Formula; Symmetry; Case; Method; Remark; Result; observed
ZrSSe; P3m1, trigonal; -; HSE06@PBE; -; calculated bandgap 1.51 eV; ZrSSe (P-3m1): band gap 1.46 eV (single crystal, n-type, approximate)
hcp Pd (10-10) surface; P63/mmc, hexagonal; 4.8 Å film; BLYP; -; surface energy γ 0.94 J m⁻²; Pd (fcc, Fm-3m): mean surface energy 2.1 J/m²
ordered NiCl1.5Br0.5; C2/m, monoclinic; two-dimensional structure, 2 layers; PBE; -; ionization potential 6.39 eV; -
MgTiAgTl; -; thin (110)-oriented layer, about 10 Å thick, with Pb for the outermost Tl; r²SCAN; -; "spin polarisation in the vicinity of the Fermi level 25.86 %; largest local spin magnetic moment μ_spin 1.228 μB"; -
ordered Hf0.5Ti0.5O2 (100) surface; I-4m2, tetragonal; 3.9 Å film; PBEsol; -; EA 3.47 eV; -
Li3AlGa2O6; C2/m, monoclinic; -; PBEsol; -; average ε∞ 4.217; -
PbSnI6; R3; sheet, 1 layer; HSE03; -; calculated minimum direct energy gap 1.397 eV; -
Ga3Al3AsP5; Cm, monoclinic; -; r²SCAN; doubtful: it includes the strain energy of another functional's geometry; formation energy -0.61 eV per atom; -
Al4C3; C2/m, monoclinic; neutral V_C defect (6-fold site), under +1.2% of biaxial strain in the (11-20) plane, 28-atom cell; PBE; -; "avg. 1NN radial relaxation around the defect (+ outward, − inward) 0.011 Å; largest displacement magnitude among host-lattice atoms 0.050 Å"; -
Sr3CdF8; Pm-3m, cubic; Ca_Cd defect, 1 in 4; PBE+D3(BJ); -; "calculated largest Eg near the Fermi energy 5.033 eV; calculated energy separation between the highest filled and lowest empty states 5.033 eV"; -
SnSi3H; -; two-dimensional structure, with Cl for the outermost H; r²SCAN; -; ionization potential 6.02 eV; -
CsCl-type TaMo; -; -; PBEsol; -; volume per atom 16.3 Å3/atom; -
TaWN2; P-6m2, hexagonal; -; PBE; -; volume per atom 10.6 Å3/atom; -
ordered AlAs0.5P0.5; P-4m2, tetragonal; -; PET-MAD-S 1.6+D3(BJ) (machine-learned potential); -; volume per atom 21.4 Å3/atom; -
ordered In0.875Ga0.125N; P3m1, trigonal; neutral V_In defect (site 1 of 7), 48-atom cell, from the pure elements; PBEsol; -; defect formation enthalpy ΔHf 6.40 eV; -
thortveitite-type In2Si2O7 (110) surface; -; 10.3 Å film; LDA; -; "avg. NN distance rNN 1.716 Å; separation of the film's two opposite outermost atomic planes 9.450 Å; shortest nearest-neighbor distance 1.616 Å"; -
InGaSSe; R3m, rhombohedral; two-dimensional structure, 2 layers; PBE+D3(BJ); -; calculated bandgap 1.23 eV; -
CuPt-ordered In0.5Al0.5P (11-20) surface; R3m, rhombohedral; 8.1 Å film; PBE+D3; -; ionization potential 5.44 eV; -
L10 FePt; P4/mmm; (101) surface, 6.5 Å film; PBE; doubtful: it includes the strain energy of another functional's geometry; surface energy γ 1.93 J m⁻²; -
Al4P3As; R3m; S substituting for P (site 2 of 3), 1 in 12; PBE+D4; -; calculated energy separation between the highest filled and lowest empty states 0.000 eV; -
FeCoB2 (100) surface; Pmn21, orthorhombic; 4.5 Å film; PBEsol; -; total magnetic moment per atom 0.36 μB/atom; -
LiPtAl2; Fm-3m; -; PBEsol; -; DOS near EF (about ±0.4 eV) 0.213 states/eV per atom; -
LaAlGe; -; (110) film, about 8 Å thick; PBEsol; -; "unit-cell edge length a 6.099 Å; b-axis lattice constant 14.78 Å; avg. NN distance rNN 2.688 Å; thickness between the outermost atoms 5.990 Å"; -
ordered Ta0.25Nb0.75C; P-6m2, hexagonal; neutral V_Nb defect (site 1 of 2), 32-atom cell; PBEsol; -; "avg. 1NN radial relaxation around the defect (+ outward, − inward) 0.047 Å; largest displacement magnitude among host-lattice atoms 0.099 Å"; -
rutile SnO2 (110) surface; P42/mnm, tetragonal; 13.5 Å film; LDA; -; EA 7.13 eV; SnO2 (P42/mnm): electron affinity 4.9 eV
ScGaO3; P63/mmc, hexagonal; -; PBEsol; doubtful; calculated bandgap 2.83 eV; -
HfZrPbSiO8; I-4m2; -; PBEsol; -; electron band mass 0.68 m0; -
WAsBr; P63mc, hexagonal; two-dimensional structure, 1 layer; r2SCAN+D3(BJ); doubtful; EA 5.14 eV; -
CaFCl; P63/mmc, hexagonal; neutral H_i defect, 24-atom cell; PBE; -; "total spin moment per cell 1 μB; largest local spin magnetic moment μ_spin 0.621 μB"; -
W2Mo2S5Se3; Cm, monoclinic; two-dimensional structure, 2 layers; HSE06@PBE; doubtful; EA 3.29 eV; -
CoAl; -; thin (100)-oriented layer, about 8 Å thick (on the ordered crystal's own axes), with Si for the outermost Al; WC; -; total magnetic moment per atom 0.32 μB/atom; -
ordered Sc0.6In0.4N; C2/m, monoclinic; -; PBE; doubtful: it includes the strain energy of another functional's geometry; formation energy -1.02 eV per atom; -